DFT results

crystal & space group & method & result & measured \\
\hline
BaAl$_2$P$_2$ & P2$_1$/m & r2SCAN shifted to the HSE06 gap & 589 nm refractive index along an indicatrix axis inclined at 33° to a 3.58; n$_b$(589 nm) 3.62; n at 589 nm along the indicatrix axis 36° from the crystallographic c axis 4.24 & - \\
K2SrCu2Cl6 & C2/m & r2SCAN+rVV10 shifted to the HSE06 gap & n at 589 nm along the indicatrix axis 7° from the crystallographic c axis 1.69; n$_b$(589 nm) 1.70; refractive index at 589 nm for light polarized almost perpendicular to the bc plane 1.72 & - \\
scheelite LuNbO$_4$ & - & r2SCAN shifted to the HSE06 gap & ordinary refractive index at 589 nm 2.20; refractive index n in the crystallographic c direction at λ = 589 nm 2.10 & - \\
C$_{32}$H$_{28}$Cl$_2$CuN$_4$O$_2$ & P$\bar{1}$ & r2SCAN+rVV10 shifted to the HSE06 gap & 589 nm refractive index along an indicatrix axis inclined at 39° to a 1.73; n at 589 nm along the indicatrix axis 32° from the crystallographic c axis 1.96; 589 nm refractive index along an indicatrix axis inclined at 53° to a 2.03 & - \\
Na3ScSb2S6 & C2/m & r2SCAN shifted to the HSE06 gap & index of refraction at 589 nm for light polarized perpendicular to the ab-plane 2.84; refractive index n$_a$ at 589 nm 3.64; n$_b$(589 nm) 3.65 & - \\
SbO2 & Pnna & r2SCAN shifted to the HSE06 gap & refractive index n$_a$ at 589 nm 2.24; n$_b$(589 nm) 2.24; refractive index n in the crystallographic c direction at λ = 589 nm 2.12 & SbO2 (cervantite, Pna21): refractive index = 2 (at 589 nm) \\
Co(BC4N4)2·2H2O & C2 & r2SCAN+rVV10 shifted to the HSE06 gap & refractive index n in the crystallographic c direction at λ = 589 nm 1.56; RI (589 nm, ⊥ bc plane) 1.58; n$_b$(589 nm) 1.59 & - \\
C$_{20}$H$_{42}$S$_2$ & P$\bar{1}$ & r2SCAN+rVV10 shifted to the HSE06 gap & n at 589 nm along the indicatrix axis 44° from the crystallographic c axis 1.65; 589 nm refractive index along an indicatrix axis inclined at 35° to a 1.66; refractive index at 589 nm in a direction 24° from the b axis 1.69 & - \\
Cs2PbCd2Te4 & C2/m & r2SCAN+rVV10 shifted to the HSE06 gap & n at 589 nm along the indicatrix axis 6° from the crystallographic c axis 2.89; n$_b$(589 nm) 3.06; refractive index at 589 nm for light polarized almost perpendicular to the bc plane 3.07 & - \\
CrPSe$_3$S & C2/m & r2SCAN+rVV10 shifted to the HSE06 gap & refractive index n in the crystallographic c direction at λ = 589 nm 2.94; RI (589 nm, ⊥ bc plane) 3.84; n$_b$(589 nm) 4.12 & - \\
PbTh(PO4)2 & P-1 & r2SCAN shifted to the HSE06 gap & n at 589 nm along the indicatrix axis 36° from the crystallographic c axis 1.87; refractive index at 589 nm in a direction 38° from the b axis 1.88; 589 nm refractive index along an indicatrix axis inclined at 6° to a 1.91 & - \\
Na$_2$SrPuS$_4$ & P2/m & r2SCAN shifted to the HSE06 gap & 589 nm refractive index along an indicatrix axis inclined at 33° to a 2.32; n at 589 nm along the indicatrix axis 13° from the crystallographic c axis 2.75; n$_b$(589 nm) 2.82 & - \\